First-principles data

1. HfAl₂O₅ in non-crystalline form, reaction Al-O + H2 → Al-H + H-O of one molecule with one Al-O bond, pre-reactive complex, one site selected for low E_TS: d(Al–O) = 1.8 Å, CN(attacked Al) = 4 O, CN(leaving O) = 3 Al, angles to the bond 120° and 131°: r2SCAN+rVV10 (remark: a learned potential made the glass; other bonds change too) distance from the attacked Al to the leaving O 3.16 Å, distance from the attacked Al to the molecule's attacking H 2.56 Å, distance from the molecule's attacking H to the transferred H 0.75 Å, distance from the leaving O to the transferred H 2.62 Å
2. Al₃O₃N in non-crystalline form, reaction Al-O + HCl → Al-Cl + H-O of one molecule with one Al-O bond, at one 1.95 Å bond picked for a low transition state, with the attacked Al bonded to 4 O and 1 N, and the leaving O to 3 Al at angles of 109° and 138° to the bond, in the product: r2SCAN+rVV10 (remark: a learned potential made the glass; other bonds change too; the molecule falls apart with no barrier) distance from the attacked Al to the leaving O 2.79 Å, distance from the attacked Al to the molecule's Cl 2.40 Å, distance from the molecule's Cl to the transferred H 1.89 Å, distance from the leaving O to the transferred H 0.99 Å
3. Al₂SiO₅ in non-crystalline form, reaction Al-O + NH3 → Al-NH2 + H-O of one molecule with one Al-O bond, representative Al–O bond of 1.8 Å, attacked Al 4-coordinated by O, leaving O bonded to 1 Si and 2 Al at 92° and 138° to the bond, transition state: r2SCAN+rVV10 (remark: a learned potential made the glass; other bonds change too) distance from the attacked Al to the leaving O 2.91 Å, distance from the attacked Al to the molecule's N 1.91 Å, distance from the molecule's N to the transferred H 1.53 Å, distance from the leaving O to the transferred H 1.00 Å